Computed values

We ran DFT (LDA) on a bilayer of WSiGeN4 (N-Si-N-W-N-Ge-N from the bottom) midway between AbBcBbA BcCaCcB and AbBcBbA CaAbAaC stacking (stacking order: bottom → top, anions: uppercase) (remark: not checked against measurements) and found that its E − E(AbBcBbA BcCaCcB) is 8.74 meV per unit cell, its distance from the top atomic plane of the lower layer to the bottom atomic plane of the upper layer is 3.036 angstrom and its electrostatic potential difference (vacuum above minus vacuum below) is -992.0 mV.
We ran rev-vdW-DF2 on a bilayer of WSiGeN4 (N-Ge-N-W-N-Si-N from the bottom) on WSi2N4 midway between AbBcBbA BcCaCcB and AbBcBbA CaAbAaC stacking (sites lettered from the bottom, anions in capitals, strained to a common lattice) (remark: not checked against measurements) and found that its E − E(AbBcBbA BcCaCcB) is 14.27 meV per unit cell, its distance from the top atomic plane of the lower layer to the bottom atomic plane of the upper layer is 3.035 angstrom and its electrostatic potential difference (vacuum above minus vacuum below) is 552.5 mV.